DFT results

compound  case  theory  Ni–Sb nearest-neighbour bond length for charge +1 [angstrom]
zinc blende indium antimonide  nickel in an interstitial position (Niᵢ)  r²SCAN+rVV10  2.61